DFT results

When the gas-phase reaction Ru(cymene) + Si(OH)4 → RuH(OSi(OH)3)(cymene) (second reactant: a molecular model of a silanol, in a model with no Si-H; surface modeled: silica; cymene: p-cymene) is calculated with PW6B95-D3(BJ)//ωB97X-D3(BJ) (ωB97X-V for some structures) (remark: not checked against measurements; another of the model's groups binds in the highest saddle, which may lie too low), the activation enthalpy at 298 K (from separated reactants, singlet path) is -37.3 kJ/mol.
We ran rev-vdW-DF2 on the dissociation of adsorbed PF into adsorbed F and P on Rh(111) (remark: this method missed its lab check) and found that its activation barrier from the adsorbed reactant is 0.99 eV.
When Hf-for-Zr substitution at the (100)-plane 180° ferroelectric domain wall in o-phase (Pca2_1) Hf₀.₅Zr₀.₅O₂ (with the tetragonal pattern reversed and the polar layers in register, cations ordered in planes that alternate along c, charge 0, defect at (0.5, 0, 0.5) of the non-polar parent's cell, one defect per 51 Å² of wall) is calculated with LDA on r2SCAN+rVV10 geometries (remark: not checked against measurements), the binding energy to the wall (positive if they attract) is 0.002 eV and the size of its energy difference between the two domains is 0.002 eV.
When F on N's site next to a vacancy of Ga in wurtzite GaN [P63mc] (charge -1, Cs symmetry) is calculated with RPBE at r2SCAN's lattice, the mean distance from F to 3 Ga neighbours (for the defect's F, 72-site cell, one k-point) is 2.095 Å.
We ran scalar-relativistic MP2 on an isolated pair of neutral F and Co atoms (lowest electronic state found, head-on collision, by centre-of-mass energy) (remark: not checked against measurements) and found that its distance of closest approach (at 1000 eV) is 0.3933 Å and its distance of closest approach (at 3000 eV) is 0.2486 Å.
When Ga on Zn's site next to interstitial O in InGaZnO4 [P2/m] (Ga and Zn ordered in rows, charge -1, C1 symmetry, atom: the defect's O, with 2 Ga and 1 Zn as neighbours) is calculated with r²SCAN (remark: further local modes may be missing), the single-atom (Einstein) wavenumber (stiffest axis, with all other atoms held) is 842 cm-1, the single-atom (Einstein) wavenumber (middle axis, with all other atoms held) is 566 cm-1 and the single-atom (Einstein) wavenumber (softest axis, with all other atoms held) is 231 cm-1.
When the reaction SiCl2(g) + Cl* → SiCl3* (insertion in a surface bond) at a surface Si atom on Cl-covered Si(001)-2×1, strained by +1.5% in its plane (2.44 nm² cell) is calculated with transition-state theory on RPBE//r2SCAN+rVV10 (remark: not checked against measurements), the log10 of the rate of crossing the barrier in s⁻¹ (from the gas at 1 Torr, per free site, 400 °C) is -6.5, the log10 of the rate of crossing the barrier in s⁻¹ (from the gas at 1 Torr, per free site, 600 °C) is -4.7, the log10 of the rate of crossing the barrier in s⁻¹ (from the gas at 1 Torr, per free site, 800 °C) is -3.5 and the log10 of the rate of crossing the barrier in s⁻¹ (from the gas at 1 Torr, per free site, 1000 °C) is -2.6.
When the reaction Mo(CO)6 → Mo(CO)5* + CO at a full inhibitor layer of butyltrihydroxysilane (bound by Si(nBu)(OH)3 + H* → SiC4H11O2* + H2O; 2.8 per nm²) on amorphous SiO2 with 4.1 OH per nm² (1.45 nm² cell, gas at 10 Pa) is calculated with transition-state theory on ωB97M-V//r2SCAN+rVV10 (remark: not checked against measurements; from a constrained structure, not a true saddle; one patch of a glass that a learned potential made; the slab has a lower form; with estimated vibrations), the log10 of the net rate per site in s⁻¹, ignoring competing reactions (150 °C) is -13.2, the log10 of the net rate per site in s⁻¹, ignoring competing reactions (250 °C) is -10.4 and the log10 of the net rate per site in s⁻¹, ignoring competing reactions (350 °C) is -8.6.
We ran r2SCAN+rVV10//rev-vdW-DF2 on Ta(NH₂)F₅* dissociation to Ta(NH)F₅* + H* over ε-TaN(101̄1) with N termination (remark: this method puts whole depositions too far uphill; a bond is so stretched that an adsorbate may be little more than its pieces) and found that its reaction energy (each species adsorbed separately) is -1.33 eV.
We ran ωB97M-V/C-PCM//B3LYP-D4 with no outer waters on [TiO(H₂O)₅]²⁺ + C₂H₅NO₂ ⇌ [TiO(C₂H₅NO₂)(H₂O)₄]²⁺ + H₂O in water (ligand, in any protonation state: glycinate) (remark: not checked against measurements, and ωB97M-V/SMD's mean absolute error on binding constants is 8.1 log units) and found that its log10 of the equilibrium constant at 25 °C is 8.1.
When gaseous IrF (name: iridium monofluoride) is calculated with binary-encounter-Bethe (BEB) theory on Hartree-Fock orbitals with an ωB97M-V threshold (remark: not checked against measurements; its ionization threshold is unsure; Hartree-Fock's electronic state may differ from DFT's), the total electron-impact ionization cross section at 10 eV is 0.0619 Å², the total electron-impact ionization cross section at 12 eV is 0.324 Å², the total electron-impact ionization cross section at 15 eV is 1.03 Å², the total electron-impact ionization cross section at 20 eV is 2.38 Å², the total electron-impact ionization cross section at 30 eV is 4.33 Å² and the total electron-impact ionization cross section at 50 eV is 5.92 Å².
When non-polar orthorhombic (Pbcn) HfO2 with V on 3.12% of the cation sites and N on 1.56% of the anion sites (stress-free, one quasi-random Hf31VO63N cell) is calculated with r²SCAN (remark: not checked against measurements), the energy relative to the polar Pca21 phase is 9.1 meV per formula unit.
When MoCl5 adsorbed on a full inhibitor layer of bis(dimethylamino)dimethylsilane (bound by SiMe2(NMe2)2 → SiC6H17N2* + ½ H2; 1.9 per nm²) on Ru(0001) (clean surface) (1.57 nm² periodic slab model) is calculated with optB88-vdW//r2SCAN+rVV10 (remark: not checked against measurements; the adsorbed precursor is ionized, so this holds only at about one per cell), the molecular adsorption energy (negative if bound) is -2.06 eV.
We ran ωB97M-V without VV10//ωB97X-D3(BJ) on gaseous RuCpEt (name: (cyclopentadienyl)(ethyl)ruthenium) and found that its dipole moment is 0.87 D.
When an oxygen divacancy (V_O–V_O) in monoclinic hafnium(IV) oxide [P2₁/c] (charge -1, spin 1/2, on the O site with 4 Hf at a mean 2.20 Å and the O site with 4 Hf at a mean 2.20 Å, about Ci symmetry, nucleus: Hf with 6 O at 2.04 to 2.26 Å, 3.32 Å from the atom with the most spin, mean of 2 alike) is calculated with HSE06 (remark: hardly checked against measurements for such a metal; the orbital term is left out, and may be large; the isotropic part lacks core polarization), the isotropic ¹⁷⁷Hf hyperfine coupling a is -13.1 MHz and the axial ¹⁷⁷Hf hyperfine coupling b (A∥ = a + 2b) is 2.88 MHz.
When carbon atoms inserted at random interstitial positions in cubic scandium trialuminide (Al₃Sc) [Pm3̄m] (concentration of 2.9 per 100 host sites) is calculated with r2SCAN on PBEsol geometries, the density of states at the Fermi level is 0.30 states/(eV atom).
We ran DD-PBE0 on r2SCAN+rVV10 geometries on rutile TiO2 with 2 Al for Ti and 1 O vacancy in 16 formula units (lowest arrangement found, (101) film at 0% biaxial strain, space group Fmm2) (remark: not checked against measurements; functionals give different space groups; for one orientation of the dopants) and found that its calculated band gap is 3.30 eV.
When the reaction Hf(MeCp)2Me(OMe) → C14H19HfO* + H* (by C-H scission; Hf(MeCp)2Me(OMe) = methoxo(methyl)bis(methylcyclopentadienyl)hafnium) at a full inhibitor layer of acetic acid (bound by AcOH → C2H3O2* + ½ H2; 7.4 per nm²), less one molecule per cell, on bare W(110) (1.48 nm² cell, gas at 10 Pa) is calculated with transition-state theory on rev-vdW-DF2//r2SCAN+rVV10 (remark: not checked against measurements; a product has no bond to the surface, and might desorb; an unconfirmed saddle; assumes that the H is carried off; with estimated vibrations), the log10 of the net rate per site in s⁻¹, ignoring competing reactions (150 °C) is -26.9, the log10 of the net rate per site in s⁻¹, ignoring competing reactions (250 °C) is -22.6 and the log10 of the net rate per site in s⁻¹, ignoring competing reactions (350 °C) is -19.6.
We ran optB88-vdW//r2SCAN+rVV10 on the reaction InMe3 → InMe2* + Me* (InMe3 = trimethylindium) at a full inhibitor layer of aniline (bound by aniline → C6H6N* + ½ H2; 2.6 per nm²), less one molecule per cell, on bare Mo(110) (1.54 nm² cell) (remark: not checked against measurements; other bonds change too) and found that its reaction energy (from the separated reactants to the adsorbed products) is -3.11 eV.
We ran HSE06 on r2SCAN geometries on an O atom (bonded to 2 In, 1 Ga and 1 Zn; 3.92 Å from the defect) at interstitial H (charge -1; as a hydroxyl; nearest metals Ga at 2.4 Å, Zn at 2.5 Å, In at 2.6 Å, Zn at 2.7 Å and Ga at 3.1 Å) in In-Ga-Zn oxide (amorphous, 2:1:1 metal atomic ratio) (remark: such values missed their lab check; a learned potential made the glass; metals trap two of the electrons, and in HSE06 such forms are almost never as stable as charge +1; includes a lasting rearrangement of the glass) and found that its quadrupole coupling C_Q of ¹⁷O is 3.85 MHz.
When an O atom (bonded to 2 In and 1 Ga at 1.83 to 2.11 Å) in In-Ga-Zn oxide (amorphous, 2:2:1 metal atomic ratio) (pristine, quenched model 8) is calculated with HSE06 on r2SCAN geometries (remark: such values missed their lab check; a learned potential made the glass), the quadrupole coupling C_Q of ¹⁷O is 6.35 MHz.
When the fifth transition state in the aqueous cleavage of the Si-N bond of Si(OSiH3)2(NH2)-NHSiH3 (a cluster model of silicon oxynitride) by HF2⁻ (3 further explicit waters, etchant at 1 mol/L, associative path; at this point: Si-N breaks) is calculated with ωB97M-V/SMD//B3LYP-D4, the Si-N Wiberg bond order (bond to the leaving group) is 0.11, the intrinsic atomic orbital charge on the central Si is 1.87 e and the intrinsic atomic orbital charge on the leaving N is -0.99 e.
When gaseous InH2(NMe2) (name: (dimethylamido)dihydridoindium) is calculated with ωB97M-V without VV10//ωB97X-D3(BJ) (remark: not checked against measurements), the mean static electronic polarizability is 11.3 Å³.
We ran ωB97M-V/SMD//B3LYP-D4 with no outer waters on the aqueous conversion of [Cd(C4H4O6)(H2O)5] (capped trigonal prismatic, singlet, ligand bound by 1 alcohol OH and 1 carboxyl O, protonated at alcohol O and coordinated alcohol O) to [Cd(C4H4O6)(H2O)4] (capped octahedral, singlet, ligand bound by 2 alcohol OH and 1 carboxyl O, protonated at coordinated alcohol O ×2) (balanced by liquid water; ligand, in any protonation state: L-tartrate) (remark: not checked against measurements) and found that its standard Gibbs energy change at 25 °C is -6.0 kJ/mol.